## loss of Cl⁺ from gas-phase ZrClBr2⁺ leaving neutral ZrBr2
ωB97M-V//ωB97X-D3(BJ) results
remark: not checked against measurements
fragmentation energy at 0 K: 10.43 eV

## the gas-phase dissociation C2F3⁻ → CF2 + CF⁻, parent molecule: trifluorovinyl radical
ωB97M-V//ωB97X-D3(BJ) results
remark: not checked against measurements
fragmentation energy at 0 K: 4.64 eV

## dissociation of gaseous In(OAc)3⁻ into In(OAc)2⁻ and OAc
ωB97M-V//ωB97X-D3(BJ) results
remark: not checked against measurements
fragmentation energy at 0 K: 2.47 eV

## gas-phase dissociation C2F5CH=CH2⁺ → CF3CFCHCH2⁺ + F, parent molecule: 3,3,4,4,4-pentafluoro-1-butene
ωB97M-V//ωB97X-D3(BJ) results
remark: not checked against measurements
fragmentation energy at 0 K: 2.03 eV

## NCO⁺ formation by elimination of neutral Ti(NCO)3 from gas-phase Ti(NCO)4⁺
ωB97M-V//ωB97X-D3(BJ) results
remark: not checked against measurements
fragmentation energy at 0 K: 4.97 eV

## gas-phase dissociation SnMe(vinyl)⁻ → SnMe⁻ + C2H3
ωB97M-V//ωB97X-D3(BJ) results
remark: not checked against measurements
fragmentation energy at 0 K: 2.82 eV

## the gas-phase dissociation MoCl4I⁺ → MoCl4⁺ + I
ωB97M-V//ωB97X-D3(BJ) results
remark: not checked against measurements; unsure, as CCSD(T) disagrees; a ground state's spin is unsure
fragmentation energy at 0 K: 0.09 eV

## the gas-phase dissociation CFCl⁺ → CF⁺ + Cl
ωB97M-V//ωB97X-D3(BJ) results
remark: not checked against measurements
fragmentation energy at 0 K: 2.44 eV

## the gas-phase dissociation CBr2I2⁻ → CBr2I + I⁻
ωB97M-V//ωB97X-D3(BJ) results
remark: not checked against measurements
fragmentation energy at 0 K: 0.52 eV

## the gas-phase dissociation C2F5COF⁻ → CF3CF2CO + F⁻, parent molecule: pentafluoropropionyl fluoride
ωB97M-V//ωB97X-D3(BJ) results
remark: not checked against measurements
fragmentation energy at 0 K: 2.39 eV

## the gas-phase dissociation SiH3OO⁻ (rearranged) → SiH3O + O⁻, parent molecule: silylperoxyl radical
ωB97M-V//ωB97X-D3(BJ) results
remark: not checked against measurements
fragmentation energy at 0 K: 3.81 eV

## gas-phase dissociation Ir(allyl)(CO)3⁺ → Ir(allyl)(CO)2 + CO⁺
ωB97M-V//ωB97X-D3(BJ) results
remark: not checked against measurements
fragmentation energy at 0 K: 7.50 eV

## gas-phase dissociation InMe2Br⁺ → InMeBr + CH3⁺
ωB97M-V//ωB97X-D3(BJ) results
remark: not checked against measurements
fragmentation energy at 0 K: 3.55 eV

## gas-phase dissociation AlHPh⁻ → AlPh + H⁻
ωB97M-V//ωB97X-D3(BJ) results
remark: not checked against measurements
fragmentation energy at 0 K: 2.35 eV

## gas-phase dissociation AlMe2(OH)⁻ → AlMe(OH)⁻ + CH3
ωB97M-V//ωB97X-D3(BJ) results
remark: not checked against measurements; the ion is at best metastable
fragmentation energy at 0 K: 2.28 eV

## the gas-phase dissociation PO2(OH)⁻ → PO2 + OH⁻
ωB97M-V//ωB97X-D3(BJ) results
remark: not checked against measurements
fragmentation energy at 0 K: 4.14 eV

## the gas-phase dissociation AuCl(C2H4)⁻ → Au(C2H4) + Cl⁻
ωB97M-V//ωB97X-D3(BJ) results
remark: not checked against measurements
fragmentation energy at 0 K: 1.70 eV

## the gas-phase dissociation Ga(OAc)⁻ → Ga + OAc⁻
ωB97M-V//ωB97X-D3(BJ) results
remark: not checked against measurements; more diffuse functions might bind the anion more; the ion is at best metastable
fragmentation energy at 0 K: 1.48 eV

## loss of F⁺ from gas-phase CF3CHF⁺ leaving neutral C2HF3, parent molecule: 1,2,2,2-tetrafluoroethyl radical
ωB97M-V//ωB97X-D3(BJ) results
remark: not checked against measurements
fragmentation energy at 0 K: 10.78 eV

## the gas-phase dissociation Rh(OH)⁻ → Rh⁻ + OH
ωB97M-V//ωB97X-D3(BJ) results
remark: not checked against measurements; a ground state's spin is unsure; spin-contaminated; an atom's spin-orbit lowering may be too small
fragmentation energy at 0 K: 3.15 eV

## GeF2Br2⁺ → GeFBr2⁺ + F (gas phase)
ωB97M-V//ωB97X-D3(BJ) results
remark: not checked against measurements
fragmentation energy at 0 K: 2.45 eV

## gas-phase dissociation Al(SiMe3)Cl2⁺ → AlCl2⁺ + SiMe3
ωB97M-V//ωB97X-D3(BJ) results
remark: not checked against measurements
fragmentation energy at 0 K: 2.32 eV

## Ta(SiCl3)Cl3 + Cl⁺ dissociation channel of the isolated, rearranged Ta(SiCl3)Cl4⁺ ion
ωB97M-V//ωB97X-D3(BJ) results
remark: not checked against measurements
fragmentation energy at 0 K: 8.55 eV

## gas-phase dissociation TiCl3(OPh)⁻ → TiCl3 + OPh⁻
ωB97M-V//ωB97X-D3(BJ) results
remark: not checked against measurements
fragmentation energy at 0 K: 3.58 eV